Simulation summary

1. Ta3CuAu2Zn6 (Cmmm): r²SCAN+rVV10 computed bandgap 0.00 eV